[HSE06 ΔSCF on r2SCAN+rVV10 geometries] clean a-InGaZnO4 slab, O atom (bonded to H and C, and to Zn of the surface; donating an H bond to O) of intact adsorbed EtOH, coverage 0.86 per nm² (remark: not checked against measurements; one small patch, and a learned potential made the glass): core-level O 1s binding-energy shift (relative to O bonded to H and C in gaseous EtOH) = 0.19 eV
[LAK ΔSCF on r2SCAN geometries] a-In2O3, O atom (neighbours In at 2.15 Å (which has 5 O), In at 2.15 Å (5 O), In at 2.18 Å (5 O), In at 2.41 Å (5 O)), defect-free, quenched sample 2 (remark: not checked against measurements; a learned potential made the glass): O 1s core-level shift (CLS) from the mean O binding energy in the pristine film = 0.03 eV
[PBEsol ΔSCF on HSE06+D3(BJ) geometries] amorphous HfO2 on monolayer MoS2, O atom (bonded to 3 Hf at 2.03 to 2.10 Å; 6.3 Å into the amorphous HfO2 from the interface) in a stack (remark: atoms' shifts narrowly missed their lab check; one small model of the interface): O 1s binding energy shift relative to the average inside the amorphous HfO2 = 0.00 eV, O 1s binding-energy shift in the initial-state approximation, referenced to the mean line inside the amorphous HfO2 layer = -0.05 eV, screening contribution to the O 1s binding energy shift relative to the average in the amorphous HfO2 interior = 0.05 eV
[PBEsol ΔSCF on r2SCAN+rVV10 geometries] β-Si3N4(10-10) with 4.5 NH2 and 4.5 NH per nm², O atom (bonded to N and Si of the surface; accepting 2 H bonds from N) of reacted atomic O (turned into H2NO (with NH2 from the slab, on Si)), coverage 0.76 per nm² (remark: not checked against measurements; other products may be lower): O 1s BE shift from O with 2 bonded H neighbors in H2O vapor = -2.91 eV
[PBEsol ΔSCF on r2SCAN geometries] α-quartz SiO2, fluorine-for-oxygen substitution complexed with a phosphorus-for-silicon substitution, charge 0, atom: O with 1 P at 1.60 Å and 1 Si at 1.61 Å, 1.5 Å from the defect (remark: such values missed their lab check): EB(O 1s) − EB(O 1s, perfect crystal) = -0.10 eV
[HSE06 ΔSCF on r2SCAN+rVV10 geometries] a-HfO2 (6.7 OH/nm²), O atom (bonded to C and Hf; accepting an H bond from O) of intact adsorbed Hf(OMe)4, coverage 0.84 per nm² (remark: not checked against measurements; one small patch, and a learned potential made the glass): O 1s core-level shift (CLS) from the O with bonded neighbors C and Hf in an isolated Hf(OMe)4 molecule = -0.98 eV
[PBEsol ΔSCF on HSE06 geometries] amorphous Al2O3 on amorphous InGaZnO4, O atom (bonded to 2 Al at 1.70 to 1.77 Å with an angle of 133°; 2.2 Å from the defect's centre; 2.2 Å into the amorphous Al2O3 from the interface) at an O vacancy (charge 0; 0.4 Å into the amorphous Al2O3 from the interface) in a stack (remark: atoms' shifts narrowly missed their lab check; one small model of the interface; includes a wider rearrangement of the stack; the band offset between the layers probably has the wrong sign; not converged with the cell's size): ΔBE(O 1s) vs. the interior mean of defect-free amorphous InGaZnO4 = -0.39 eV, initial-state contribution to the O 1s core-level shift relative to the mean line position inside defect-free amorphous InGaZnO4 = -1.27 eV
[r2SCAN ΔSCF] monoclinic ZrO2 (P2_1/c), cadmium-for-zirconium substitution, charge 0, atom: O with 1 O at 1.48 Å and 2 Zr at 2.13 to 2.31 Å, 3.1 Å from the defect (remark: such values missed their lab check): oxygen 1s core-electron binding energy minus its value at the same site in the defect-free lattice = 2.76 eV, O 1s core-level shift with respect to the site-averaged pristine bulk value = 2.54 eV, initial-state component of the oxygen 1s XPS chemical shift, referenced to the same crystallographic site in the defect-free host = 2.64 eV, final-state relaxation contribution to the O 1s BE shift from the perfect-lattice value at the same site = 0.12 eV
[PBEsol ΔSCF on HSE06+D3(BJ) geometries] amorphous Al2O3 film on a monolayer of MoS2, O atom (bonded to 1 H at 0.95 Å and 2 Al at 1.77 to 1.98 Å; 3.0 Å from the defect's centre; 2.2 Å into the amorphous Al2O3 from the interface) at an O dangling bond (backed by one Al) with F in place of the O (charge 0; 0.8 Å into the amorphous Al2O3 from the interface) in a stack (remark: atoms' shifts narrowly missed their lab check; one small model of the interface): ΔBE(O 1s) vs. the interior mean of defect-free amorphous Al2O3 = 1.48 eV, initial-state contribution to the O 1s core-level shift relative to the mean line position inside defect-free amorphous Al2O3 = 0.94 eV, ΔBE(O 1s), final-state component, w.r.t. avg. BE inside defect-free a-Al2O3 = 0.54 eV
[r2SCAN ΔSCF on HSE06 geometries] amorphous InGaZnO4 capped with amorphous SiO2, O atom (bonded to 1 H at 0.97 Å, 1 Si at 1.65 Å and 1 In at 2.30 Å; bonded to the added H; 1.0 Å into the amorphous SiO2 from the interface) at interstitial H (charge +1; 1.8 Å into the amorphous SiO2 from the interface) in a stack (remark: atoms' shifts narrowly missed their lab check; one small model of the interface; includes a wider rearrangement of the stack; includes this model's interface dipole): ΔBE(O 1s) vs. the interior mean of defect-free amorphous InGaZnO4 = 2.39 eV
[LAK ΔSCF on r2SCAN geometries] amorphous indium gallium zinc oxide with an atomic ratio of In:Ga:Zn = 1:3:2, O atom (neighbours Ga at 1.86 Å (which has 4 O), Ga at 1.88 Å (4 O), Zn at 1.95 Å (4 O); 2.41 Å from the defect) at an O vacancy holding one H (charge +1; as H on metal; the missing O was bonded to 2 In, 1 Ga and 1 Zn; nearest metals In at 2.1 Å, In at 2.2 Å, Ga at 2.2 Å, Zn at 2.6 Å and Zn at 3.6 Å) (remark: not checked against measurements; a learned potential made the glass; without the cell's charged background, about 0.2 eV higher per unit of positive charge): O 1s core-level shift (CLS) from the mean O binding energy in the pristine film = 0.43 eV
[r2SCAN ΔSCF on r2SCAN+rVV10 geometries] bare anatase TiO2(101), O atom (bonded to H and C; donating an H bond to O) of intact adsorbed HCOOH, coverage 0.86 per nm² (remark: not checked against measurements): O 1s core-level shift with respect to the O atom bound to H and C in gaseous HCOOH = -1.57 eV, initial-state part of the O 1s shift (relative to O bonded to H and C in gaseous HCOOH) = 0.36 eV, final-state (screening) part of the O 1s shift (relative to O bonded to H and C in gaseous HCOOH) = -1.93 eV
[LAK ΔSCF on r2SCAN geometries] amorphous indium gallium zinc oxide with an atomic ratio of In:Ga:Zn = 2:1:1, O atom (neighbours Zn at 1.87 Å (which has 4 O), In at 2.16 Å (6 O), In at 2.25 Å (5 O), In at 2.26 Å (5 O); 2.75 Å from the defect) at an O vacancy (charge +2; the missing O was bonded to 3 In and 1 Zn; nearest metals In at 2.2 Å, In at 2.2 Å, In at 2.4 Å, Zn at 2.9 Å and In at 3.6 Å) (remark: not checked against measurements; a learned potential made the glass; includes a lasting rearrangement of the glass; without the cell's charged background, about 0.2 eV higher per unit of positive charge): O 1s core-level shift (CLS) from the mean O binding energy in the pristine film = 0.61 eV
[r2SCAN ΔSCF on r2SCAN+rVV10 geometries] Cl-terminated Si(100)-(2×1) (one Cl per dimer atom), O atom (in C4H12HfO4; bonded to C and Hf; one of 2 alike) of reacted Hf(OMe)4 (turned into C4H12Cl2HfO4 (with Cl2 from the slab, on Si)), coverage 0.85 per nm² (remark: not checked against measurements; other products may be lower): O 1s core-level shift (CLS) from the O with bonded neighbors C and Hf in an isolated Hf(OMe)4 molecule = -0.31 eV, initial-state part of the O 1s shift (relative to O bonded to C and Hf in gaseous Hf(OMe)4) = 1.11 eV, final-state (screening) part of the O 1s shift (relative to O bonded to C and Hf in gaseous Hf(OMe)4) = -1.42 eV
[PBEsol ΔSCF on r2SCAN+rVV10 geometries] bare Ru(0001), O atom (in CO; bonded to C) of the adsorbed product of the step Ni(CO)4 → Ni(CO)3* + CO*, coverage 0.99 per nm² (remark: not checked against measurements; the product may have lower forms): ΔEB(O 1s) relative to C-bonded O in Ni(CO)4 gas with the surface's pre-adsorption work function added = -3.40 eV
[RPBE ΔSCF on r2SCAN+rVV10 geometries] bare CoSi2(111), ending in a Si-Co-Si trilayer, O atom (in C4H10AlO; bonded to C and Al, and to Si of the surface) of reacted AlMe2(OiPr) (split into C4H10AlO (on Co and Si) and CH3 (on Si)), coverage 0.91 per nm² (remark: not checked against measurements; other products may be lower): core-level O 1s binding-energy shift (relative to O bonded to C and Al in gaseous AlMe2(OiPr), after adding the adsorbate-free surface's work function) = 0.73 eV